Simulation summary

Q: What does optB88-vdW give for In₅GaPSb₅ in Cm?
A: The computed occupied-unoccupied gap is 0.000 eV.

Q: What does hybrid DFT (HSE06) give for In₂Ta₂CO₇ in P1 (dopants far apart)?
A: The computed occupied-unoccupied gap is 1.715 eV.

Q: What does optPBE-vdW give for a B-for-Zn substitution in stannite ZnCu2SiTe4 in I-42m (substitution level 1/4)?
A: The computed occupied-unoccupied gap is 0.000 eV.

Task: estimate the PBE0-1/3 result for perovskite YTiO₃.
Answer: computed occupied-unoccupied gap 4.114 eV

Task: estimate the B3PW91 result for the point defect Al_Pu⁰ in Pu-Al compound PuAl₂ in Fd3̄m (24-atom simulation cell) (remark: doubtful: the moment doesn't fit the electron count, so bands are partly filled on this k-mesh).
Answer: computed occupied-unoccupied gap 0.000 eV, total spin moment ms of the cell 5.5 Bohr magnetons and largest local spin magnetic moment μ_spin 5.392 Bohr magnetons

Task: estimate the DFT (r2SCAN) result for the point defect N_O (site 2 of 3) in uranium cadmium oxide (UCd₂O₅) in C2/c (1-in-20 replacement).
Answer: computed occupied-unoccupied gap 0.996 eV

Q: What does DFT-PBEsol give for aluminum indium arsenide (AlIn₁₇As₁₈) in R3m?
A: The computed occupied-unoccupied gap is 0.000 eV.

Q: What does hybrid DFT (HSE06) give for the point defect Zn_Tl in barium thallium arsenide (BaTlAs) in P3m1 (1-in-9 replacement)?
A: The computed occupied-unoccupied gap is 0.000 eV.

Task: estimate the DFT (r2SCAN) result for iron indium sulfide (FeIn₂S₄) in I4̄2m.
Answer: computed occupied-unoccupied gap 0.124 eV

Task: estimate the PBE0 result for the point defect Ag_Ni (site 2 of 3) in barium nickel oxide (Ba₆Ni₅O₁₅) in R32 (1-in-5 replacement).
Answer: computed occupied-unoccupied gap 2.504 eV, total spin moment ms of the cell 5 Bohr magnetons and largest local spin magnetic moment μ_spin 1.937 Bohr magnetons

Q: What does hybrid DFT (HSE06) give for the point defect Liᵢ⁰ in titanium platinum silicide (TiPtSi) in Pnma (24-atom simulation cell)?
A: The computed occupied-unoccupied gap is 0.000 eV.

Q: What does hybrid DFT (HSE06) give for the point defect v_Mo⁰ (next to 6 Te) in WMoS₂SeTe in P3m1 (36-atom simulation cell)?
A: The computed occupied-unoccupied gap is 0.000 eV.

Q: What does PBEsol+D3(BJ) give for the point defect Sn_In (site 1 of 4) in In₄Te₂SeS in R3m (1-in-16 replacement)?
A: The computed occupied-unoccupied gap is 0.000 eV.

Task: estimate the DD-r2SCANH result for a neutral O vacancy (4-fold site) in Sr2ZrTiO6 in C2/m (30-atom cell).
Answer: computed occupied-unoccupied gap 0.000 eV, total spin moment ms of the cell 2 Bohr magnetons and largest local spin magnetic moment μ_spin 0.327 Bohr magnetons

Task: estimate the DFT-PBEsol result for N substituting for O (6-fold site) in BaTi2Nb2O6 in Cmmm (1 in 18).
Answer: computed occupied-unoccupied gap 0.000 eV

Q: What does r2SCAN+rVV10 give for the point defect Cu_Sn in alpha-PbO2-type SnO₂ in Pbcn (1-in-16 replacement)?
A: The computed occupied-unoccupied gap is 0.256 eV.

Task: estimate the DFT-PBEsol result for In₂Ga₄PAs₅ in P3m1.
Answer: computed occupied-unoccupied gap 0.000 eV

Q: What does DFT-PBEsol give for the point defect v_Sr⁰ in strontium telluride (SrTe₂) in I4/mcm (48-atom simulation cell)?
A: The computed occupied-unoccupied gap is 0.000 eV.

Q: What does HSE12s give for the point defect Al_Ta in fergusonite LuTaO₄ in C2/c (1-in-4 replacement)?
A: The computed occupied-unoccupied gap is 2.897 eV, the total spin moment ms of the cell is 2 Bohr magnetons and the largest local spin magnetic moment μ_spin is 0.805 Bohr magnetons.

Task: estimate the HISS result for calcium cobalt oxide (Ca₃Co₂O₆) in R3̄c.
Answer: computed occupied-unoccupied gap 3.129 eV and largest local spin magnetic moment μ_spin 3.164 Bohr magnetons
In experiments on it, the ordered moment is 5.3 μB (for Co, CoII site, long-period incommensurate structure, moments along c, neutron diffraction).

Task: estimate the r2SCAN+D4 result for the point defect Hg_Cd⁰ (next to 3 S and 1 Te) in Cd₄HgS₃Te₂ in Cm (30-atom simulation cell).
Answer: computed occupied-unoccupied gap 0.000 eV

Q: What does hybrid DFT (HSE06) give for the point defect Cr_Mn in manganese bismuth sulfide (MnBi₂S₄) in I4₁/amd (1-in-4 replacement)?
A: The computed occupied-unoccupied gap is 1.071 eV, the total spin moment ms of the cell is 1 Bohr magnetons and the largest local spin magnetic moment μ_spin is 4.371 Bohr magnetons.

Task: estimate the r2SCAN+rVV10 result for a neutral In-on-Ga antisite (site 3 of 3) in In4Ga3AlSb8 in Cm (32-atom cell).
Answer: computed occupied-unoccupied gap 0.098 eV

Task: estimate the hybrid DFT (HSE06) result for Hg₃SSe₂ in Cmc2₁.
Answer: computed occupied-unoccupied gap 0.145 eV

Task: estimate the r2SCAN+D3(BJ) result for the point defect Sb_Te (site 1 of 4) in Te₂Br in Pnma (1-in-32 replacement).
Answer: computed occupied-unoccupied gap 0.000 eV

Q: What does DFT-PBEsol give for the point defect Au_As⁰ in K₂AuAsS₄ in P2₁/m (32-atom simulation cell)?
A: The computed occupied-unoccupied gap is 0.000 eV and the computed maximum bandgap in the neighbourhood of the Fermi energy is 0.347 eV.

Task: estimate the r2SCAN+D3(BJ) result for Sb substituting for S (site 1 of 8) in HfZr2SnS8 in P3m1 (1 in 24) (remark: doubtful: the moment doesn't fit the electron count, so bands are partly filled on this k-mesh).
Answer: computed occupied-unoccupied gap 0.000 eV

Q: What does DFT-PBEsol give for the point defect v_Ti⁰ in titanium manganese oxide (TiMnO₄) in Cccm (36-atom simulation cell)?
A: The computed occupied-unoccupied gap is 0.000 eV.

Task: estimate the DFT (LDA) result for the point defect Si_In (next to 3 As and 1 Sb) in In₈As₇Sb in P4̄m2 (1-in-16 replacement).
Answer: computed occupied-unoccupied gap 0.000 eV

Task: estimate the DFT (LDA) result for the point defect Ag_Cu in scandium copper hafnium selenide (ScCuHfSe₄) in Imma (1-in-4 replacement).
Answer: computed occupied-unoccupied gap 0.030 eV

Task: estimate the r2SCAN+rVV10 result for the point defect As_Al⁰ (site 2 of 4) in In₂Al₂AsSb₃ in Cm (48-atom simulation cell).
Answer: computed occupied-unoccupied gap 0.000 eV

Task: estimate the DFT (r2SCAN) result for zirconium tantalum nitride (ZrTaN₃) in Pnma.
Answer: computed occupied-unoccupied gap 0.153 eV